DFT results

formula	symmetry	system	theory	remark	substitution energy [eV]
tetragonal RuRh4Al5	No. 123	silver on the ruthenium site, substituted fraction x = 1/4	optB86b-vdW	doubtful: it includes the strain energy of another functional's geometry	1.38
Si8C7Ge	Amm2	B substituting for C (site 1 of 4), 1 in 14	r2SCAN	-	1.24
1T-TaS2	-	germanium on the tantalum site, substituted fraction x = 1/9	HSE06+D3(BJ)	-	2.52
RhClI2	-	selenium on the iodine site in a sheet, substituted fraction x = 1/16	HSE06	-	0.70